Computed values

At the r2SCAN level, phenakite-type lithium molybdate shows a cohesive energy of 5.19 eV per atom.
According to r2SCAN, triclinic Ag<sub>2</sub>KSbS<sub>3</sub> (space group P-1) has a cohesive energy of 3.11 eV per atom.
At the r2SCAN level, α-PtZr shows a cohesive energy of 6.89 eV per atom.
According to r2SCAN, Ni3Ti-type Pd<sub>3</sub>Zr has a cohesive energy of 5.34 eV per atom.
According to r2SCAN, orthorhombic Eu<sub>3</sub>Sb<sub>4</sub>S<sub>9</sub> (space group Pnma) has a cohesive energy of 3.83 eV per atom.
At the r2SCAN+rVV10 level, orthorhombic Ag<sub>2</sub>NbS<sub>8</sub>P<sub>2</sub> (space group Pnma) shows a cohesive energy of 3.93 eV per atom.
According to r2SCAN, α-manganese orthosilicate has a cohesive energy of 5.61 eV per atom.
According to r2SCAN, orthorhombic chrome carbide has a cohesive energy of 5.14 eV per atom. Experiment gives it a cohesive energy of 5.59 eV per atom (from measured formation heat and elemental cohesive energies).
According to r2SCAN+rVV10, indium antimonide-I has a cohesive energy of 2.92 eV per atom. In experiments on it, the cohesive energy is 2.8 eV per atom (zincblende).
At the r2SCAN level, B27-titanium monoboride shows a cohesive energy of 6.31 eV per atom. As measured, it has a cohesive energy of 279 kcal/mol (298 K).
According to RPA, cubic OsSe<sub>2</sub> (osmium diselenide) (space group Pa-3) (structure from r2SCAN relaxation) has a cohesive energy of 4.76 eV per atom. In experiments on OsSe2 (Pa-3), the cohesive energy is 4.42 eV per atom (heats of formation).
According to r2SCAN, monoclinic FePS<sub>3</sub> (iron phosphorus trisulfide) (space group C2/m) has a cohesive energy of 3.79 eV per atom.
According to r2SCAN, alpha-NaVO3 (space group C2/c) has a cohesive energy of 5.35 eV per atom.
According to r2SCAN, scheelite-type lead tungstate has a cohesive energy of 5.75 eV per atom.
At the r2SCAN+rVV10 level, L12 Pd<sub>3</sub>La (space group Pm-3m) shows a cohesive energy of 5.21 eV per atom.
According to RPA, B1 niobium carbide (structure from r2SCAN relaxation) has a cohesive energy of 7.69 eV per atom. As measured, it has a cohesive energy of 8.145 eV per atom (NaCl-type).
At the r2SCAN level, half-Heusler SnIrMn shows a cohesive energy of 4.87 eV per atom.
According to r2SCAN, η-AuSn4 (space group Ccce) has a cohesive energy of 3.23 eV per atom.
According to r2SCAN+rVV10, orthorhombic nickel monosilicide (space group Pnma) has a cohesive energy of 5.35 eV per atom.
According to RPA, Y5Si3 (space group P63/mcm) (on the r2SCAN structure) has a cohesive energy of 5.14 eV per atom.
According to r2SCAN+rVV10, full-Heusler TiCo<sub>2</sub>Si has a cohesive energy of 5.63 eV per atom.
At the r2SCAN+rVV10 level, marcasite FeTe2 (space group Pnnm) shows a cohesive energy of 3.41 eV per atom. Measurements on FeTe2 (Pnnm) find a cohesive energy of 3.02 eV per atom (atomization enthalpy at 298 K, from formation enthalpy).
According to r2SCAN, B1 rubidium chloride has a cohesive energy of 3.23 eV per atom. Experiment gives it a cohesive energy of 3.3 eV per atom.
According to r2SCAN, Na2In2GeS6 (space group Cc) has a cohesive energy of 3.52 eV per atom.